First-principles data

We ran harmonic transition-state theory on rev-vdW-DF2 on BH2Cl(ads) → BH2(ads) + Cl(ads) on the Rh(100) surface (remark: this method missed its lab check on barriers) and found that its 200 °C forward rate constant, log10(k/s⁻¹) is 12.6, its 300 °C forward rate constant, log10(k/s⁻¹) is 12.7, its 400 °C forward rate constant, log10(k/s⁻¹) is 12.7, its 300 °C reverse rate constant per site at unit coverages, log10(k/s⁻¹) is 0.9 and its log10 of the reactive sticking probability at 300 °C is 0.0. When Pb_Cd in wurtzite CdS in P6_3mc is calculated with DFT-HSE06, the PL FWHM (300 K, electron capture, initial charge +1) is 0.42 eV. When W_i in monoclinic HfO2 in P2_1/c (total magnetic moment 0 μB for q = 0 and 1 μB for q = -1) is calculated with HISS + one-dimensional multiphonon theory with HSE06 coupling (remark: the spin is unsure; a lower electronic state was found; such values missed their lab check badly, and real capture can be far faster), the direct multiphonon electron capture cross-section at 300 K, charge state 0 is 1.7e-17 cm². We ran r2SCAN+rVV10 on a free-standing (0001) film of 7 cation layers cut from wurtzite (P63mc) GaN (2×2 cell, with 3 × (OH⁻ added on the positive face and H⁺ added on the negative face) per 35 Å² cell) (remark: not checked against measurements) and found that its interlayer spacing between cation layers 1 and 2 (numbered from the positively polarized surface) is 2.811 Å, its interlayer spacing between cation layers 2 and 3 (numbered from the positively polarized surface) is 2.586 Å, its interlayer spacing between cation layers 3 and 4 (numbered from the positively polarized surface) is 2.593 Å, its interlayer spacing between cation layers 4 and 5 (numbered from the positively polarized surface) is 2.592 Å, its interlayer spacing between cation layers 5 and 6 (numbered from the positively polarized surface) is 2.592 Å and its interlayer spacing between cation layers 6 and 7 (numbered from the positively polarized surface) is 2.598 Å. We ran r2SCAN+rVV10 on the etch step F(g) → F (on its neighbour Si), with none of the surface's bonds parted (the first reaction of F• near the C-Si back bond of (*Si)2(*SiF)CF; C in place of the reacting Si atom) on (2×1) Si(100) with F on every dimer atom, one each (A = 1.18 nm² per surface cell) (remark: not checked against measurements; a structure isn't fully relaxed; its electronic state is in doubt) and found that its reaction energy from the separated reactants to the product is -3.55 eV. When Al_In-Si_In in c-In2O3 (charge +1, C1 symmetry, local vibrational mode: the 2nd highest of 8 found about its light atoms, mainly a stretch of O-Si) is calculated with DFT-r2SCAN (remark: the structure may be metastable in r2SCAN; the defect has a further local mode, which wasn't calculated), the fraction of the mode's kinetic energy on one O atom 1.69 Å from the defect Si atom is 0.58, the KE(defect Si)/KE(mode) is 0.22, the fraction of the mode's kinetic energy on one O atom 1.70 Å from the defect Si atom is 0.08, the fraction of the mode's kinetic energy on one O atom 1.67 Å from the defect Si atom is 0.07 and the angular deviation from ⟨110⟩ of the motion of the silicon atom in the defect is 9 deg. We ran PBEsol on HSE06 geometries on Pd on Zn's site in wurtzite ZnO in P63mc (charge +1, spin 3/2, about C3v symmetry, nucleus: Pd with 4 O at 2.03 to 2.06 Å, part of the defect and with the most spin) and found that its Voronoi spin population of the atom is 1.508 electrons. When indium on the boron sublattice at the P-core 30° Shockley partial dislocation in BP in F-43m (Burgers vector 1/6⟨112⟩, line along ⟨110⟩, glide plane (111), core structure: glide set, with its core atoms paired along the line, one defect per 12.8 Å of line) is calculated with dielectric-dependent r2SCAN hybrid on r2SCAN geometries (remark: the same calculation in r2SCAN missed its lab check in Si), the binding energy to the dislocation in charge state 0 (positive = attractive) is 1.48 eV. We ran rev-vdW-DF2 on CH3OH* → CH3* + OH* on C6H6-precovered Mo(321) (1.2 C6H6/nm²) (lateral cell area: 1.67 nm²) (remark: this method missed its lab check on clean surfaces' barriers; the clean surface's cell may differ in width) and found that its difference in gas-referenced transition-state energy between the covered and clean surfaces (covered − clean) is 0.06 eV. We ran rev-vdW-DF2//r2SCAN+rVV10 on the etch step CF4(g) → CF3 (near the surface, with no covalent bond to it) + F (on 1 Ga) (CF4 breaking its C-F bond) on GaP(110) at zero adsorbate coverage (A = 1.25 nm² per surface cell) (remark: not checked against measurements; its electronic state is in doubt) and found that its reaction energy from the separated reactants to the product is 1.75 eV. We ran r2SCAN+rVV10 on a Pca2_1-phase Hf0.5Zr0.5O2(001) slab between two TaC(001) contacts held at the same potential (8 cation monolayers, ordered alloy, rock-salt TaC coherently strained to the film, ideal abrupt single-domain model, polarization with respect to cubic fluorite (Fm-3m), planes numbered starting at the interface P points away from) (remark: not checked against measurements; the electrode is strained by up to 5.3%) and found that its N(EF) in cation plane 1 is 0.023 per eV per cation, its N(EF) in cation plane 2 is 0.0010 per eV per cation, its N(EF) in cation plane 3 is 7e-05 per eV per cation, its N(EF) in cation plane 4 is 6.4e-06 per eV per cation, its N(EF) in cation plane 5 is 2.5e-05 per eV per cation and its N(EF) in cation plane 6 is 0.00032 per eV per cation. When a C atom (in C2H6AlO; bonded to 2 H, C and Al) of the adsorbed product of the step O-AlEt2* + H2O → O-AlEt(OH)* + C2H6 (earlier: AlEt3 monomer binds at O-H and loses Et as C2H6) on non-crystalline Ta2O5 carrying 4.7 OH per nm² of surface (0.79 nm⁻² coverage) is calculated with HSE06 ΔSCF on r2SCAN+rVV10 geometries (remark: not checked against measurements; one small patch, and a learned potential made the glass; the surface is metastable, as it has a lower form; the product may have lower forms), the C 1s binding energy minus that of C with bonds to 2 H, C and Al in triethylaluminium vapour is -1.71 eV.